Computed values

## amorphous oxide of In and Zn in the atomic ratio 1:3, O atom (bonded to 3 In; 3.42 Å from the defect) at an O vacancy holding one H (charge +1; as H on metal; the missing O was bonded to 3 In and 1 Zn; nearest metals In at 2.0 Å, In at 2.3 Å, Zn at 2.6 Å, In at 2.7 Å and In at 3.6 Å)
LAK on r2SCAN geometries results
remark: such values missed their lab check; a learned potential made the glass
¹⁷O quadrupolar coupling constant C_Q: 4.30 MHz

## cubic Sc2O3 (Ia-3), F on O's site, net spin 0 μB at charge +1 and 1 μB at charge 0
HSE06 results
remark: such values missed their lab check
E_rel (q = +1, from the q = 0 geometry): 1.33 eV
Huang–Rhys factor on the q = +1 potential energy surface, starting from the q = 0 structure: 27
effective phonon energy ħΩ in charge state +1, along the +1/0 configuration coordinate: 44 meV
effective phonon energy ħΩ in charge state 0, along the +1/0 configuration coordinate: 41 meV
PL FWHM (0 K, hole capture, initial charge 0): 0.63 eV

## SiH3CH3* → SiH2CH3* + H* on Si-terminated C54-TiSi2(111) (8.8 preadsorbed Si/nm²), 1.36 nm² cell
optB88-vdW//rev-vdW-DF2 results
remark: not checked against measurements
ΔEr (each adsorbed species calculated separately): -0.53 eV

## substitutional N on an O site near the amorphous HfO2/amorphous InGaZn4O7 interface, 5.5 Å into the amorphous HfO2 from interface 2, at a site bonded to 4 Hf
r2SCAN results
remark: one site in one model; a metastable level in HSE06; the same calculation in HSE06 missed its lab check
defect level (0/-1) above EV of a-InGaZn4O7: 0.80 eV

## uncovered β-Ga2O3 (010) surface, ordered monolayer of the alcohol C10H5F17O (R-OH → RO* + H*, R = 1H,1H,2H,2H-perfluorodecyl, H* on a surface anion), 2.91 molecules per nm², 2 per cell
rev-vdW-DF2 results
remark: this kind of calculation missed its lab check; such changes were mostly too negative
WF shift vs. uncoated substrate (flat-band vacuum-level step): -0.17 eV

## clean Co(0001) single-crystal surface, ordered monolayer of the carboxylic acid C12H24O3 (R-COOH → RCOO* + ½ H2, R = 11-hydroxyundecyl), 3.81 molecules per nm², 1 per cell
BEEF-vdW on rev-vdW-DF2 geometries results
remark: not checked against measurements
grafting energy per molecule from the vapour onto the ungrafted surface (favourable when negative): -1.50 eV
work function of the unfunctionalized surface: 5.14 eV

## MgO (Fm-3m), Al on Mg's site next to interstitial H, charge +1, spin 1/2, about Cs symmetry, nucleus: Mg with 1 H at 1.87 Å and 6 O at 2.07 to 2.20 Å, 1.87 Å from the atom with the most spin, mean of 2 alike
r2SCAN on HSE06 geometries results
remark: this charge is never the stable one
CQ(²⁵Mg): -1.92 MHz
atomic spin population (Voronoi partitioning): -0.001 electrons

## bare GaN(10-10) surface with no adsorbates, band of the antisymmetric Ga-N stretch of N bonded to three Ga and Mo (mixed with the Ga-N stretch of N bonded to three Ga and Mo; the 2nd highest in wavenumber of 3 such; one mode per cell) at the reacting site after the step MoO2Cl2 → MoO2Cl* + Cl*, 1.0 nm² cell
r2SCAN+rVV10 results
remark: the product may have lower forms
harmonic wavenumber: 544 cm^-1

## amorphous Ga-Zn oxide (Ga:Zn = 2:1), Zn atom (neighbours O at 1.92, 1.95, 2.05 and 2.15 Å; nearest metal Ga at 2.95 Å; 5.34 Å from the defect) at an O vacancy holding one H (charge 0; as H on metal; the missing O was bonded to 3 Ga; nearest metals Ga at 2.2 Å, Ga at 2.3 Å, Ga at 2.4 Å, Ga at 2.7 Å and Zn at 3.0 Å)
HSE06 on r2SCAN geometries results
remark: a learned potential made the glass; this form is never the stable one in HSE06
atomic s spin population ρs in the PAW sphere: 0.001 electrons
p-projected spin density integrated over the atomic PAW sphere: 0.000 electrons
d-orbital spin population in the atom's PAW sphere: 0.000 electrons

## amorphous In-Ga-Zn oxide (In:Ga:Zn = 1:2:1), O atom (bonded to 1 In, 1 Ga and 1 Zn; 2.19 Å from the defect) at interstitial H (charge +1; as a hydroxyl; nearest metals Ga at 2.5 Å, Ga at 2.5 Å, Zn at 2.9 Å, In at 3.0 Å and In at 3.9 Å)
LAK on r2SCAN geometries results
remark: such values missed their lab check; a learned potential made the glass
¹⁷O quadrupolar coupling constant C_Q: 4.12 MHz

## amorphous InGaZnO4 quenched at 3 K/ps, metal with a share of the trapped electrons at an O vacancy (charge 0)
HSE06 on r2SCAN geometries results
remark: such values missed their lab check; a learned potential made the glass
average absolute value of e²qQ/h (C_Q) for ⁷¹Ga at 20 such sites occupied by gallium: 22.2 MHz
lowest absolute value of e²qQ/h (C_Q) for ⁷¹Ga among 20 such sites occupied by gallium: 9.2 MHz
absolute ⁷¹Ga C_Q (highest of 20 sites where that metal is Ga): 49.6 MHz
SD (1σ) of absolute ⁷¹Ga C_Q values (20 Ga sites): 9.2 MHz

## ordered Hf0.5Zr0.5O2 (Pc), nearest-neighbor V_{O}–La_{Zr} pair, polar orthorhombic phase, Hf and Zr in alternate (001) planes, charge 0, spin 1/2, on the O site with 1 Hf and 2 Zr at a mean 2.11 Å, about C1 symmetry, nucleus: O with 2 Zr at 2.13 to 2.27 Å and 2 Hf at 2.14 to 2.17 Å, 2.17 Å from the atom with the most spin
HSE06 results
p-projected spin magnetization within the atom's PAW sphere: 0.004 electrons

## phosphosilicate glass (PSG) with P:Si = 1:8 (Si32P4O74 model), reaction P=O + H2 → P(H)-OH of one molecule with one P=O bond, at one 1.45 Å bond picked for a low transition state, with the attacked P bonded to 4 O, and the double bond's O to 1 P, before the molecule comes
r2SCAN+rVV10 results
remark: the glass is a bond-switching model
net Bader charge of the phosphorus atom under attack: 3.78 e
Bader atomic charge of O in the double bond: -1.47 e

## unsupported w-AlN(0001) film (P6_3mc, 6 cation layers), 2×2 cell, with 1 × (Cl⁻ added on the positive face and H⁺ added on the negative face) per 33 Å² cell, faces named by its polarization as cut
HSE06 on r2SCAN+rVV10 geometries results
remark: not checked against measurements; the film left that phase as it relaxed, and what it became depends on the search; sensitive to the arrangement of H; the k-mesh can miss a band edge
ionisation energy of the positively polarised face: 8.34 eV
ionisation energy at the polarisation's negative face: 4.26 eV
electron affinity of the positive polar surface: 5.15 eV
E_vac − E_CBM at the negative polar face: 1.07 eV
calculated bandgap energy (counting any surface states): 3.2 eV

## zinc-blende GaAs (F-43m), Au_{i}, net spin 1 μB at charge 0 and 0 μB at charge -1, in a metastable form at charge -1
DD-r2SCAN results
remark: one charge is never the lowest (negative U); such values missed their lab check
vertical photoionization energy for electron emission from charge state -1: 0.57 eV
vertical emission energy for radiative capture of a hole by the defect in charge state -1: 0.78 eV

## C2H6* dissociation to C2H5* + H* at the (110) surface of tungsten
optB88-vdW//rev-vdW-DF2 results
remark: not checked against measurements
ΔEr (each adsorbed species calculated separately): -0.59 eV

## borophosphosilicate glass (BPSG) with 3 B and 2 P atoms per 14 Si atoms (Si28B6P4O75 cell), reaction P-O + CH3OH → P-OCH3 + H-O of one molecule with one P-O bond, at one 1.57 Å bond picked for a low product, with the attacked P bonded to 4 O, and the leaving O to 1 P and 1 Si at an angle of 151° to the bond
r2SCAN+rVV10 results
remark: this method missed its lab check on reaction energies; the glass is a bond-switching model
energy change on reaction, starting from the free gas and the gas-free glass (negative when favoured): -0.83 eV

## m-HfO2(-111) surface, modified from bare by replacing O with 2 Cl (0.8 nm⁻²), recoil ejection of HfCl from the surface, kick along the outward normal to the group HfCl as a whole with ligands that it shared with its neighbours, which has 6 Hf-O and 1 Cl-Hf bonds to the surface and whose Hf lies 2.45 Å below the highest atom, 1.31 nm² cell at 0 K, one trajectory after a recoil of 19.76 eV, the departing fragment being the kicked atoms with any ligands that hung on them, less any that have broken away
r2SCAN molecular dynamics results
spin moment integrated in the departing fragment's atomic spheres at 115.48 fs: 0.00 μB
spin moment integrated in the departing fragment's atomic spheres at 136.21 fs: 0.00 μB
spin moment integrated in the departing fragment's atomic spheres at 161.86 fs: 0.00 μB
spin moment integrated in the departing fragment's atomic spheres at 194.52 fs: 0.00 μB
spin moment integrated in the departing fragment's atomic spheres at 226.91 fs: 0.00 μB
spin moment integrated in the departing fragment's atomic spheres at 256.91 fs: 0.00 μB

## bare InAs(111)B surface in its (2×2) phase, reaction GaCl(g) → GaCl* (adsorption of a growth species), 1.92 nm² cell
RPBE//r2SCAN+rVV10 results
remark: not checked against measurements; a bond of the slab itself opens
Ead (< 0 for a bound adsorbate): -0.18 eV

## Al3Sc (Pm-3m), freestanding 3.07 nm thick membrane with (111) surface orientation, made, 13 atomic layers, with 3.5 F atoms/nm² adsorbed in an ordered layer on the top face, 300 K, current along [10-1]
RPBE on rescaled r2SCAN geometries results
remark: not checked against measurements
ballistic conductance per unit width G/W: 14.3 G₀/nm
ballistic conductance per unit area: 0.357 ×10¹⁵ S/m²
ballistic G/A as a fraction of the bulk value: 0.635
conductivity normalised by its bulk value at the same constant τ: 0.403
fraction of the adsorbate-free film's ballistic conductance along the same lattice direction: 0.948

## aqueous conversion of [Sr(SO4)(OH)(H2O)5]⁻ (capped trigonal prismatic, singlet, ligand bound by 1 sulfuryl O) to [Sr(SO4)(OH)(H2O)3]⁻ (trigonal prismatic, singlet, ligand bound by 2 sulfuryl O), balanced by liquid water; ligand, in any protonation state: sulfate
PBE0-D3(BJ)/SMD//B3LYP-D4 with no outer waters results
remark: not checked against measurements
ΔG° at 25 °C: 6.6 kJ mol⁻¹

## single Cd atom on freestanding monolayer 1H-WS2 with one W and its six coordinating S atoms removed, where it lands
r2SCAN+rVV10 results
atoms-in-molecules (AIM) charge on Cd: 0.02 e
site-projected moment of Cd (Hirshfeld scheme): 0.04 μB
total spin moment of the cell: 2 μB
minimum Cd–W separation: 3.03 Å

## AlN in the P63mc structure containing 6.7×10²⁰ germanium impurities per cubic centimeter on 1.39% of the aluminum lattice positions, periodic array of neutral dopants, at the undoped r2SCAN lattice, no spin-orbit coupling
TASK on r2SCAN geometries results
remark: not checked against measurements
conduction band velocity renormalization v/v_undoped at the nominal Fermi level for one electron per dopant (corrected for Brillouin-zone folding): 0.89
spectral weight retained by the unfolded CB at the energy that one electron per dopant would fill it to: 79 %
site-projected CB weight on Ge (at the filling level for 1 electron/dopant): 6.1 %
projected weight of the undoped conduction band on the atom to be replaced, at the level one electron per dopant would reach: 0.6 %

## amorphous phase of In-Ga-Zn-O with 5:1:6 cation stoichiometry, Ga atom (with a share of the trapped electrons; neighbours O at 1.87, 1.93 and 2.10 Å; H at 1.82 Å; nearest metal In at 2.77 Å; 1.59 Å from the defect) at an O vacancy holding one H (charge -1; as H on metal; the missing O was bonded to 2 In and 1 Ga; nearest metals Ga at 1.6 Å, In at 1.7 Å, In at 2.4 Å, Zn at 3.3 Å and Zn at 3.7 Å)
r2SCAN results
remark: such values missed their lab check; a learned potential made the glass; it may ionize in a larger cell; metals trap two of the electrons, and in HSE06 such forms are almost never as stable as charge +1
nuclear quadrupole coupling constant C_Q of ⁷¹Ga: -10.8 MHz
η (EFG): 0.58